Calculated properties

Crystal  Symmetry  Theory  Photon energy at which transitions between bands give an ε2 of 1 for the best-conducting or the mean polarisation [eV]  Energy of the lowest plasmon for the best-conducting or the mean polarisation [eV]
NaTh2S6  Pmm2  r²SCAN+rVV10, for the best-conducting or the mean polarisation  1.41  1.83
Ca1 Se2 Y1  R$\bar{3}$m, #166  r²SCAN, for the best-conducting or the mean polarisation  0.97  1.99